Calculated properties

[DFT-r2SCAN] LaIrGe3 (I4mm), +1% biaxial strain in the (001) plane: density of states within about 0.2 eV of the Fermi energy = 0.301 states/eV per atom, E_strained − E_unstrained = 2.209 meV atom⁻¹, average in-plane stress (tensile positive) = 1.849 GPa
[LAK] MoAg (Cmmm, orthorhombic): density of states within about 0.2 eV of the Fermi energy = 0.731 states/eV per atom
[SCAN] LaIrP (I41md, tetragonal), (110)-plane biaxial strain: -1.5%: density of states within about 0.2 eV of the Fermi energy = 0.656 states/eV per atom
[DFT-r2SCAN] NiCuAl2 (P2/m, monoclinic): density of states within about 0.2 eV of the Fermi energy = 0.339 states/eV per atom, Fermi-surface average of v_F = 7.112 10⁵ m/s
[AM05] B2NAs (R3m, rhombohedral), in the B2NP lattice: density of states within about 0.2 eV of the Fermi energy = 0.084 states/eV per atom
[PBE+D3(BJ)] SnReSTe3 (P3m1, trigonal), at 2 gigapascals: density of states within about 0.2 eV of the Fermi energy = 0.527 states/eV per atom
[DFT-r2SCAN] Zn3SnTe4 (P4/mmm, tetragonal): density of states within about 0.2 eV of the Fermi energy = 0.268 states/eV per atom
[DFT-r2SCAN] C15 HfZn2 (Fd-3m, cubic): density of states within about 0.2 eV of the Fermi energy = 1.082 states/eV per atom